Task: estimate the DFT-HSE06 result for P on Si's site next to Ti on Si's site in 4H-SiC in P63mc (4H polytype, charge 0, spin 1/2, on the quasi-cubic site of Si and the quasi-cubic site of Si, about C1 symmetry, nucleus: Ti with 4 C at 2.02 to 2.11 Å, part of the defect and with the most spin) (remark: transition-metal guests' couplings missed their lab check; the orbital term is left out, and may be large).
Answer: dipolar hyperfine constant T for ⁴⁷Ti (A∥ = a_iso + 2T) 12.4 MHz